Calculations on the Ga3AsP2 (100) surface (Cmc2_1) (thickness t = 5.8 Å) with PET-OMat-S (machine-learned potential) yield an E_surf of 0.66 J/m^2.
With PET-OMat-S (machine-learned potential), we obtain for the (100) surface of Cr2AsSb (Pmn21) (5.5 Å film) an E_surf of 1.12 J/m^2.
With GGA-PBEsol, we obtain for the (100) surface of Co2HfSi2 (I4/mmm) (7.4 Å film) an E_surf of 2.89 J/m^2.
Calculations on the zinc blende InSb (110) surface (thickness t = 7.0 Å) with PET-MAD-S 1.6 (machine-learned potential) yield an E_surf of 0.49 J/m^2.